Computed values

Calculations on amorphous Ta0.7Si0.3O1.43N0.61 on InAlAs2 with r²SCAN (remark: a learned potential made the glass; this method failed its lab check) yield an insulator density of 6.401 g/cm3 and an ion-clamped dielectric constant of the insulator of 4.304. With r²SCAN+rVV10, we obtain for ZrGeO4 (103) (I4_1/a) covered by As2Te3 (001) (C2/m) a work of separation W_sep of 0.56 J/m2, a d_min (film–substrate) of 1.82 Å and an interfacial dipole shift of 0.34 eV. With r²SCAN+rVV10, we obtain for Al2O3 (01-12) (R-3c) covered by V3Sn (100) (Pm-3n) a d_min (film–substrate) of 2.05 Å and an interfacial dipole shift of 0.79 eV. With HSE06 with spin–orbit coupling, we obtain for the interface of In0.8125Al0.1875As0.625P0.375 with InxGa1−xAs (x = 0.375) on InP(001) a conduction band step from In0.8125Al0.1875As0.625P0.375 to In0.375Ga0.625As of -0.257 eV, a valence band step from In0.375Ga0.625As to In0.8125Al0.1875As0.625P0.375 of -0.249 eV, a theoretical energy gap of In0.8125Al0.1875As0.625P0.375 of 1.108 eV and a theoretical energy gap of In0.375Ga0.625As of 0.602 eV. With r²SCAN with HSE06 band edges, we obtain for a W2B/SiGe (100) stack (remark: this method failed its lab check) a Schottky barrier to the conduction band of 0.61 eV and a Schottky barrier to the valence band of 0.42 eV. With r²SCAN+rVV10 with HSE06 band edges, we obtain for CuBr (110) (F-43m) on top of Ga2O3 (100) (C2/m) a valence band step from Ga2O3 to CuBr of 2.70 eV and a conduction band step from Ga2O3 to CuBr of 0.72 eV. With r²SCAN, we obtain for a NiSi2/AlGaN2 (10-10) stack a specific interface energy γi of 1.39 J/m2. With r²SCAN+rVV10, we obtain for BaSe3 (001) (P-42_1m) covered by Lu2O3 (100) (Ia-3) a work of separation W_sep of 0.82 J/m2, a d_min (film–substrate) of 2.48 Å and an interfacial dipole shift of -0.34 eV. Calculations on a TiRe/Si (110) stack with r²SCAN with HSE06 band edges (remark: this method failed its lab check) yield a Schottky barrier to the conduction band of 0.35 eV and a Schottky barrier to the valence band of 0.77 eV. With r²SCAN+rVV10 with HSE06 band edges, we obtain for the SrNbO3 (100) (Pnma)/Ag2SeO4 (011) (Fddd) contact (remark: this method failed a lab check: a barrier's change between two metals on one substrate) a Schottky barrier to the conduction band of -0.17 eV and a Schottky barrier to the valence band of 2.21 eV. Calculations on the interface of La0.5Y0.5Al0.25Sc0.75O3 with KTaxNb1−xO3 (x = 0.75) on KTa0.75Nb0.25O3(001) with a dielectric-dependent hybrid with spin–orbit coupling (remark: this method failed a lab check: barrier for electrons) yield a conduction band step from La0.5Y0.5Al0.25Sc0.75O3 to KTa0.75Nb0.25O3 of -2.897 eV. With r²SCAN+rVV10, we obtain for BP (100) (F-43m) covered by ZnIn2Te4 (100) (I-4) a d_min (film–substrate) of 2.21 Å and an interfacial dipole shift of -0.13 eV.